Simulation summary

Q: What does PBE give for B2NP [R3m] (-1% biaxial strain in the (0001) plane)?
A: The elastic strain energy is 2.902 meV per atom and the average in-plane stress (tensile positive) is -5.334 GPa.

Q: What does PBEsol give for the strontium hafnium titanium oxide Sr3HfTi2O9 [P-3m1, trigonal] (+1.5% biaxial strain in the (0001) plane)?
A: The elastic strain energy is 5.601 meV per atom and the average in-plane stress (tensile positive) is 4.982 GPa.

Q: What does r2SCAN+rVV10 give for Ga2TeS [P-6m2, hexagonal] (+1.5% biaxial strain in the (0001) plane)?
A: The elastic strain energy is 3.846 meV per atom and the average in-plane stress (tensile positive) is 1.618 GPa.

Task: estimate the PET-OMat-S (machine-learned potential) result for the barium strontium titanium oxide BaSrTi2O6 [Cm, monoclinic] (+4.5% shear strain between [100] and [010]).
Answer: elastic strain energy 1.057 meV per atom and shear component of the stress tensor 0.890 GPa

Q: What does PBEsol give for CoNi7SiGe7 [Cm, monoclinic] (+2.25% biaxial strain in the (100) plane, other dimensions held)?
A: The elastic strain energy is 12.43 meV per atom and the average in-plane stress (tensile positive) is 6.665 GPa.

Q: What does MS2 give for Al2SbAs [R3m, rhombohedral] (-2.4% biaxial strain in the (0001) plane) (remark: doubtful: it includes the strain energy of another functional's geometry)?
A: The elastic strain energy is 2.218 meV per atom.

Q: What does LDA give for BiSbSeTe2 [R3m, rhombohedral] (-2.4% uniaxial strain along [0001])?
A: The elastic strain energy is 2.063 meV per atom and the σ_uniaxial (tensile > 0) is -0.927 GPa.

Q: What does PET-OMat-S+D3(BJ) (machine-learned potential) give for the cadmium zinc oxide CdZnO2 [Cm, monoclinic] (-1% biaxial strain in the (001) plane)?
A: The elastic strain energy is 1.006 meV per atom and the average in-plane stress (tensile positive) is -1.152 GPa.

Q: What does PET-OMat-S (machine-learned potential) give for Ga4PAsSb2 [P1, triclinic] (+1.5% uniaxial strain along [100])?
A: The elastic strain energy is 1.598 meV per atom and the σ_uniaxial (tensile > 0) is 1.304 GPa.

Q: What does SevenNet-l3i5+D3(BJ) (machine-learned potential) give for MoSSe [Cm] (+1% biaxial strain in the (100) plane)?
A: The elastic strain energy is 2.560 meV per atom and the average in-plane stress (tensile positive) is 2.152 GPa.

Task: estimate the SevenNet-l3i5 (machine-learned potential) result for Ni4TiSiO8 [F-43m, cubic] (+1.6% uniaxial strain along [001]).
Answer: elastic strain energy 1.351 meV per atom and σ_uniaxial (tensile > 0) 2.659 GPa

Q: What does SevenNet-0 (machine-learned potential) give for the barium lead titanium oxide BaPbTi2O6 [P4/mmm, tetragonal] (-0.75% biaxial strain in the (001) plane)?
A: The elastic strain energy is 1.384 meV per atom and the average in-plane stress (tensile positive) is -2.330 GPa.

Task: estimate the PET-OMat-S (machine-learned potential) result for Ni8CO [P4/mmm, tetragonal] (+3% uniaxial strain along [001], other dimensions held).
Answer: elastic strain energy 5.214 meV per atom and σ_uniaxial (tensile > 0) 4.863 GPa

Task: estimate the r2SCAN result for a freestanding sheet of molybdenum telluride MoTe2 (-0.5% biaxial strain in its plane).
Answer: elastic strain energy 0.790 meV per atom and average in-plane stress (tensile positive) -0.552 N/m

Q: What does GFN1-xTB (tight binding) give for hexagonal GaN (+1.6% biaxial strain in the (11-20) plane)?
A: The elastic strain energy is 4.035 meV per atom and the average in-plane stress (tensile positive) is 3.056 GPa.

Q: What does PBE+D3(BJ) give for the titanium tin selenide TiSn3Se8 [P-3m1, trigonal] (+2% uniaxial strain along [1-100])?
A: The elastic strain energy is 2.777 meV per atom and the σ_uniaxial (tensile > 0) is 1.826 GPa.